{"formula": "Ag3BiTe3", "sg": "R-3, rhombohedral", "xc": "r2SCAN+rVV10", "isochoric specific heat capacity (298 K) [J/(g K)]": 0.188}
{"formula": "TeS", "sg": "P2_12_12_1, orthorhombic", "xc": "r2SCAN+rVV10", "isochoric specific heat capacity (298 K) [J/(g K)]": 0.293}
{"formula": "dehydroxylated pyrophyllite (Al2Si4O11)", "sg": "P-1", "xc": "r2SCAN+rVV10", "isochoric specific heat capacity (298 K) [J/(g K)]": 0.741}
{"formula": "NiP2S6", "sg": "C2", "xc": "r2SCAN+rVV10", "isochoric specific heat capacity (298 K) [J/(g K)]": 0.602}
{"formula": "EuHCl", "sg": "P4/nmm, tetragonal", "xc": "DFT (r2SCAN)", "isochoric specific heat capacity (298 K) [J/(g K)]": 0.291}
{"formula": "C5H6LiN3O3", "sg": "P2_1/c, monoclinic", "xc": "r2SCAN+rVV10", "isochoric specific heat capacity (298 K) [J/(g K)]": 1.18}
{"formula": "MgCoF6", "sg": "R-3, rhombohedral", "xc": "r2SCAN+U", "isochoric specific heat capacity (298 K) [J/(g K)]": 0.792}
{"formula": "MnOF", "sg": "C2/m, monoclinic", "xc": "r2SCAN+U", "isochoric specific heat capacity (298 K) [J/(g K)]": 0.651}
{"formula": "CuS2O5", "sg": "C2/c, monoclinic", "xc": "r2SCAN+rVV10", "isochoric specific heat capacity (298 K) [J/(g K)]": 0.675}
{"formula": "Tb2SiO4Se", "sg": "Pbcm, orthorhombic", "xc": "DFT (r2SCAN)", "isochoric specific heat capacity (298 K) [J/(g K)]": 0.308}
{"formula": "Na2Ca3Br8", "sg": "C2/m, monoclinic", "xc": "r2SCAN+rVV10", "isochoric specific heat capacity (298 K) [J/(g K)]": 0.389}
{"formula": "SrCuCr2O8", "sg": "P-1, triclinic", "xc": "DFT (r2SCAN)", "isochoric specific heat capacity (298 K) [J/(g K)]": 0.572}